Calculated properties

GGA-PBEsol run on trilithium nitride in Pm-3m, No. 221 finished: energy at which optical absorption first reaches 10 per micrometre = 2.367 eV, reflectance (589 nm) = 24.53 %, index of refraction at 589 nm = 2.920, extinction coefficient at 589 nm = 0.330, index of refraction at 193 nm = 0.651, extinction coefficient at 193 nm = 1.015; vs measured: Li3N (P6/mmm): refractive index 2.12 (at 589 nm, only one index listed)
r²SCAN50 run on MoSbF6 in R-3, No. 148, same cell size and shape as MoBiF6 finished: energy at which optical absorption first reaches 10 per micrometre = 7.878 eV, reflectance (589 nm) = 4.187 %, index of refraction at 589 nm = 1.515, extinction coefficient at 589 nm = 0.000, index of refraction at 193 nm = 1.642, extinction coefficient at 193 nm = 0.000